First-principles data

According to r2SCAN+U shifted to the HSE06 gap, TiBaLiF<sub>6</sub> (C2/c, no. 15) has a refractive index at 589 nm in a direction 15° from the a axis of 1.47, a refractive index along the b axis at 589 nm of 1.48 and a 589 nm refractive index for polarization 15° off the c-axis of 1.49.